compound, symmetry, method, computed VBM–CBM gap [eV]
MgIn2Te4 (magnesium indium telluride), I-4, DFT-HSE06, 2.03
BaCu4As2, R-3m, DFT-r2SCAN, 0.00